| crystal | case | functional | remark | net Bader charge of the chlorine atom in the ground state [e] | range of initial-state Cl 2p3/2 core-level shifts among like atoms (max − min) [eV] |
|---|---|---|---|---|---|
| Cu(111) (clean surface) | Cl atom (bonded to C; one of 2 alike) of intact adsorbed CCl4, coverage 1.14 per nm² | r2SCAN on r2SCAN+rVV10 geometries | at best metastable, as a reacted form is lower | -0.12 | 0.10 |